DFT results

a single Mn adatom on Au(111) under 1.5% of biaxial compression by DFT-PBEsol (remark: not checked against measurements) => minimum activation energy for surface diffusion by hopping 0.082 eV, E$_{a}$ for exchange with a surface atom 0.769 eV
single Co adatom on 1.5% biaxially tensile-strained Cu(110) by DFT-PBEsol (remark: not checked against measurements; the adatom is metastable, as it's lower once it enters or rearranges the surface) => minimum activation energy for surface diffusion by hopping 0.344 eV, hopping diffusion barrier along the second easiest direction 1.660 eV, E$_{a}$ for exchange with a surface atom 0.389 eV
a single W adatom on one layer of pseudomorphic Rh on Ir(111) by RPBE (remark: not checked against measurements; the added element's arrangement is assumed) => minimum activation energy for surface diffusion by hopping 0.523 eV
one Ag adatom on the W(110) surface biaxially compressed by 1.5% by RPBE (remark: not checked against measurements) => minimum activation energy for surface diffusion by hopping 0.157 eV
a single Co adatom on Co(0001) with Cr in a quarter of its top layer by r²SCAN+rVV10 (remark: not checked against measurements; the added element's arrangement is assumed) => minimum activation energy for surface diffusion by hopping 0.709 eV
isolated Ag adatom on Zn(0001) by r²SCAN+rVV10 (remark: this method missed its lab check on barriers) => minimum activation energy for surface diffusion by hopping 0.048 eV
isolated Fe adatom on Ni(100) by RPBE (remark: the same calculation in r2SCAN+rVV10 missed its lab check on barriers) => minimum activation energy for surface diffusion by hopping 0.701 eV, E$_{a}$ for exchange with a surface atom 1.063 eV
Co adatom on pseudomorphic 2 ML Ir/Ru(0001) by DFT-PBEsol (remark: not checked against measurements; the added element's arrangement is assumed) => minimum activation energy for surface diffusion by hopping 0.312 eV